{"compound": "Sr4Bi2O", "space_group": "No. 139", "method": "DFT-LDA", "remark": "without LO-TO splitting", "highest zone-center phonon [cm⁻¹]": 309}
{"compound": "Ni5Li4Ga", "space_group": "No. 83", "method": "PET-OMat-S (machine-learned potential)", "remark": "without LO-TO splitting", "highest zone-center phonon [cm⁻¹]": 480}
{"compound": "ScInO3", "space_group": "No. 161", "method": "GGA-PBEsol", "remark": "without LO-TO splitting", "highest zone-center phonon [cm⁻¹]": 624}
{"compound": "TaW2CN2", "space_group": "No. 156", "method": "PET-OMat-S (machine-learned potential)", "remark": "without LO-TO splitting", "highest zone-center phonon [cm⁻¹]": 701}
{"compound": "cubic diamond (C)", "system": "-1.5% biaxial strain in the (001) plane", "method": "DFT-LDA", "remark": "without LO-TO splitting", "highest zone-center phonon [cm⁻¹]": 1370, "lab value": "unstrained C (diamond, Fd-3m): highest zone-centre phonon 1332 cm⁻¹ (single crystal, Raman)"}
{"compound": "ordered W0.5Mo0.5O3", "space_group": "No. 99", "system": "+1.5% biaxial strain in the (001) plane, other dimensions held", "method": "PET-MAD-S 1.6 (machine-learned potential)", "remark": "without LO-TO splitting", "highest zone-center phonon [cm⁻¹]": 941}
{"compound": "Ta2TiCN2", "space_group": "No. 38", "method": "PET-MAD-S 1.6 (machine-learned potential)", "remark": "without LO-TO splitting", "highest zone-center phonon [cm⁻¹]": 760}
{"compound": "TaRe", "space_group": "Cmmm", "method": "GGA-PBE", "remark": "without LO-TO splitting", "highest zone-center phonon [cm⁻¹]": 200}